{"compound": "Ti₃WN₆", "space_group": "C2/m", "method": "r²SCAN", "density [g/cm³]": 6.21, "cohesive energy [eV/atom]": 6.21, "states at Fermi level [per eV per atom]": 0.058}
{"compound": "Ba2CrNb4O9", "space_group": "Pmmm", "method": "r²SCAN", "shear modulus [GPa]": 115, "Young's modulus [GPa]": 287}
{"compound": "Ba2LuO5", "space_group": "P2/c", "method": "r²SCAN", "density [g/cm³]": 6.41, "energy above competing phases [meV/atom]": 75, "cohesive energy [eV/atom]": 5.49}
{"compound": "Fe₂PdSn", "space_group": "P3m1", "method": "r²SCAN", "formation energy [eV/atom]": -0.2}
{"compound": "BeWO₃", "space_group": "P2₁/c", "method": "r²SCAN", "computed least direct gap [eV]": 0.72}
{"compound": "BaTiS3", "space_group": "P21/c", "method": "r2SCANh", "computed band gap [eV]": 1.2, "lab value": "BaTiS3 (hexagonal, P63cm): band gap 0.3 eV (approximate value)"}
{"compound": "Fr2SrCdAt6", "space_group": "P-3m1", "system": "(10-10) surface", "method": "r2SCAN+rVV10", "surface energy [J/m2]": 0.1}
{"compound": "NiCr3O6", "space_group": "R3", "system": "transition: Néel", "method": "HSE06 fit to orders, Monte Carlo", "Néel temperature by the fit to orders in HSE06 [K]": 130}